Calculated properties

Task: estimate the rSCAN result for Fe2TeO6 in P42/mnm (remark: doubtful: it includes the strain energy of another functional's geometry).
Answer: E$_{form}$ -1.45 eV/atom

Task: estimate the rev-vdW-DF2 result for W2V2SSe7 in P3m1.
Answer: E$_{form}$ -0.67 eV/atom

Q: What does DFT (PBEsol) give for BeHg3S2Te2 in R3m?
A: The E$_{form}$ is -0.23 eV/atom.

Q: What does r2SCAN meta-GGA give for RhCoAl in Fmmm (remark: doubtful: it includes the strain energy of another functional's geometry)?
A: The E$_{form}$ is -0.13 eV/atom.

Task: estimate the AM05 result for VIrRhCo in Pmmm.
Answer: E$_{form}$ -0.37 eV/atom

Task: estimate the r2SCAN+rVV10 result for ordered SnTe$_{0.125}$S$_{0.875}$ in Cm.
Answer: E$_{form}$ -0.50 eV/atom

Q: What does N12 give for Mo$_{3}$Co$_{3}$Cu in R3m (remark: doubtful: it includes the strain energy of another functional's geometry)?
A: The E$_{form}$ is 0.26 eV/atom.

Q: What does HSE06+D3(BJ) give for C$_{4}$H$_{9}$As$_{7}$ in P2$_{1}$/m?
A: The E$_{form}$ is 0.31 eV/atom.

Q: What does r2SCAN meta-GGA give for LaCoGeN in P4/nmm?
A: The E$_{form}$ is -0.92 eV/atom.

Q: What does HSE06 hybrid DFT give for MoWCo$_{3}$ in Cc (remark: doubtful: it includes the strain energy of another functional's geometry)?
A: The E$_{form}$ is 0.63 eV/atom.

Q: What does HSE06 hybrid DFT give for WTa5Ag2 in P-4m2?
A: The E$_{form}$ is 0.37 eV/atom.

Q: What does SOGGA give for NbV$_{2}$Ge$_{6}$ in C222 (remark: doubtful: it includes the strain energy of another functional's geometry)?
A: The E$_{form}$ is -0.39 eV/atom.